First-principles data

orthorhombic La2LuNiAl3Ge2 [Amm2, No. 38] was studied in r2SCAN, where its N(E) within ~0.4 eV of EF equals 0.434 states/eV per atom and its mixing energy relative to Lu3NiAl3Ge2 and La3NiAl3Ge2 in the P-62m structure equals 3.423 meV/atom.
Li at the Pt position in half-Heusler TiPtGe (1 in 8) was studied in PBEsol (remark: doubtful: the moment doesn't fit the electron count, so bands are partly filled on this k-mesh), where its total magnetization of the cell equals 0.538 μB and its largest local magnetic moment (spin contribution) equals 0.057 μB.
Within PBEsol, the neutral Zn vacancy in hexagonal ScZn2 [P6/mmm, No. 191] (36-atom cell) is found to have a N(E) within ~0.4 eV of EF of 0.730 states/eV per atom.
The neutral Sb vacancy (site 2 of 3) in orthorhombic Ga3AsSb2 [Pmm2, No. 25] (24-atom cell, from the pure elements) was studied in OFR2 (remark: doubtful: it includes the strain energy of another functional's geometry), where its defect formation enthalpy ΔHf equals 2.9 eV.
Within PBEsol, tetragonal Ti2Ge [I4/mmm, No. 139] is found to have a mean atomic volume of 16 Å^3/atom.
The (10-11) surface plane of trigonal LaCu2P2 [P-3m1, No. 164] (12.1 Å film) was studied in HISS (remark: doubtful: it includes the strain energy of another functional's geometry), where its specific surface energy equals 0.6 J m-2.
Within r2SCAN+D3(BJ), Lu at the Sb position in alpha-Sb2Te3 (1 in 14) is found to have a ΔE_sub of -3.4 eV.
Within r2SCAN, the (100) surface plane of CdGeO3 perovskite (10.6 Å film) is found to have a computed band-gap energy of 1.7 eV.
Within r2SCAN, triclinic RaIrPtSe5O [P1, No. 1] (remark: doubtful: the cell and its end members may not have kept one structure) is found to have a mixing energy relative to RaIrPtO6 and RaIrPtSe6 in the P312 structure of -32.67 meV/atom.
The (010) surface of SnSiGe2 [Pmc21] (21.3 Å film, hydrogen-capped) was studied in PBEsol, where its ionisation energy equals 4.1 eV.
tetragonal TiNbSb [P4/nmm, No. 129] was studied in HSE06, where its computed band-gap energy equals 0.0 eV.
Within HSE06, the (110) surface of TiNi2Ga [P4/mmm] (4.3 Å film) is found to have a N(E) within ~0.2 eV of EF of 0.457 states/eV per atom.
Within LDA, CuFeCoGe2 [Pmma] (remark: doubtful: it includes the strain energy of another functional's geometry) is found to have a formation energy from the elements of -0.2 eV/atom.
Within r2SCAN, a neutral Cu-on-Ru antisite in tetragonal RuCuCo2Al4 [I4/mmm, No. 139] (32-atom cell) is found to have a mean radial displacement of the defect's first coordination shell (positive outward) of 0.006 Å and a maximum change in position of a host atom of 0.020 Å.
Re at the Mn position in triclinic MnCl2Br2 [P-1, No. 2] (1 in 6) was studied in HSE06, where its computed largest gap near EF equals 0.726 eV, its computed energy of the lowest unoccupied state relative to the highest occupied state equals 0.726 eV, its total magnetization of the cell equals 18 μB and its largest local magnetic moment (spin contribution) equals 3.640 μB.
Within LDA, Y3Ag2Al [P4/mmm] (remark: doubtful: it includes the strain energy of another functional's geometry) is found to have a formation energy from the elements of -0.4 eV/atom.
Cd at the Cu position in tetragonal BaLaCuO4 [I4mm, No. 107] (1 in 5) was studied in r2SCAN, where its unit cell dimension a equals 3.911 Å, its cell parameter along the c axis equals 13.30 Å, its avg. dopant–NN distance (6 neighbors) equals 2.195 Å and its per-atom volume change ΔV/V0 equals 3.593 %.
Within r2SCAN, the (100) surface plane of monoclinic Sc3Pd7 [C2/m, No. 12] (14.1 Å film) is found to have a specific surface energy of 1.5 J m-2.
Within HSE06, a neutral Ti-on-Sc antisite (site 3 of 3) in Sc5Ti3N8 [R-3m] (32-atom cell, from the pure elements) (remark: doubtful: it includes the strain energy of another functional's geometry) is found to have a defect formation enthalpy ΔHf of 0.9 eV.
Within HSE12, the (110) surface plane of tetragonal TiNb [P4/mmm, No. 123] (7.2 Å film) is found to have a N(E) within ~0.2 eV of EF of 1.013 states/eV per atom.
The neutral In vacancy (next to 2 In and 10 Ti) in orthorhombic Ti5In3 [Cmmm, No. 65] (32-atom cell, In-rich) was studied in r2SCAN, where its defect formation enthalpy ΔHf equals 3.0 eV.
Within MS-PBEl, the (100) surface plane of tetragonal YIrSi3 [I4mm, No. 107] (6.2 Å film) is found to have a work function Φ of 4.1 eV.
Within BEEF-vdW, the (100) surface of Cd4ZnS5 [Imm2] (8.1 Å film) is found to have an electron affinity (EA) of 4.5 eV.
Within MACE-MPA-0 (machine-learned potential), Sc2NiAs [Amm2] is found to have a formation energy from the elements of -0.9 eV/atom.